DFT results

DD-PBE0 on HSE06 geometries gives Si on B's site next to a vacancy of B in h-BN (P63/mmc) (at the measured lattice, charge -3, spin 1/2, about C1 symmetry) an integrated spin density summed over all B sites of 0.16 electrons, an integrated spin density summed over all N sites of 0.28 electrons and an integrated spin density summed over all Si sites of 0.55 electrons.